First-principles data

H_i in a-In$_2$O$_3$, 180-atom sample no. 3 by HSE06 (relaxed in HSE06) + transition-state theory with r2SCAN prefactors (remark: a learned potential made the glass; the activation energy is too high, to judge by measurements) => log D$_0$ (base 10, D$_0$ in cm²/s) from the Arrhenius relation D = D$_0$ exp(-E$_a$/kT), q = +1, 100 to 400 °C -1.8
interstitial H in amorphous Ga2O3, 180-atom sample no. 7 by HSE06 + transition-state theory with r2SCAN prefactors (remark: a learned potential made the glass; the activation energy is too high, to judge by measurements) => log D$_0$ (base 10, D$_0$ in cm²/s) from the Arrhenius relation D = D$_0$ exp(-E$_a$/kT), q = +1, 100 to 400 °C -1.8
an O vacancy in amorphous In-Ga-Zn oxide (In:Ga:Zn = 3:1:2), 168-atom sample no. 6 by DD-PBE0 + transition-state theory with r2SCAN prefactors (remark: a learned potential made the glass; not checked against measurements; corrected for the glass's own relaxation; a lower path may be missing) => log D$_0$ (base 10, D$_0$ in cm²/s) from the Arrhenius relation D = D$_0$ exp(-E$_a$/kT), q = +2, 100 to 400 °C -0.5
amorphous gallium zinc oxide (Ga:Zn = 1:5 in atomic ratio) with interstitial hydrogen, 150-atom sample no. 5 by HSE06 + transition-state theory with r2SCAN prefactors (remark: a learned potential made the glass; the activation energy is too high, to judge by measurements) => log D$_0$ (base 10, D$_0$ in cm²/s) from the Arrhenius relation D = D$_0$ exp(-E$_a$/kT), q = +1, 100 to 400 °C -0.2
interstitial H in amorphous In-Ga oxide (In:Ga = 1:2), 180-atom sample no. 4 by HISS + transition-state theory with r2SCAN prefactors (remark: a learned potential made the glass; the activation energy is too high, to judge by measurements) => log D$_0$ (base 10, D$_0$ in cm²/s) from the Arrhenius relation D = D$_0$ exp(-E$_a$/kT), q = +1, 100 to 400 °C -1.3
hydrogen interstitial (H_i) in a-In-Ga-Zn-O with In:Ga:Zn = 2:1:1, 171-atom sample no. 1 by DD-PBE0 + transition-state theory with r2SCAN prefactors (remark: a learned potential made the glass; the activation energy is too high, to judge by measurements) => log D$_0$ (base 10, D$_0$ in cm²/s) from the Arrhenius relation D = D$_0$ exp(-E$_a$/kT), q = +1, 100 to 400 °C -1.3
hydrogen interstitial (H_i) in a-In-Ga-Zn-O with In:Ga:Zn = 2:1:3, 162-atom sample no. 3 by HSE06 (relaxed in HSE06) + transition-state theory with r2SCAN prefactors (remark: a learned potential made the glass; the activation energy is too high, to judge by measurements) => log D$_0$ (base 10, D$_0$ in cm²/s) from the Arrhenius relation D = D$_0$ exp(-E$_a$/kT), q = +1, 100 to 400 °C -1.0
hydrogen interstitial (H_i) in a-In-Ga-Zn-O with In:Ga:Zn = 1:3:6, 154-atom sample no. 8 by HSE06 + transition-state theory with r2SCAN prefactors (remark: a learned potential made the glass; the activation energy is too high, to judge by measurements) => log D$_0$ (base 10, D$_0$ in cm²/s) from the Arrhenius relation D = D$_0$ exp(-E$_a$/kT), q = +1, 100 to 400 °C -0.9
interstitial H in amorphous Ga-Zn oxide (Ga:Zn = 1:1), 162-atom sample no. 1 by r2SCAN + transition-state theory (remark: a learned potential made the glass; the activation energy is too high, to judge by measurements) => log D$_0$ (base 10, D$_0$ in cm²/s) from the Arrhenius relation D = D$_0$ exp(-E$_a$/kT), q = +1, 100 to 400 °C -1.1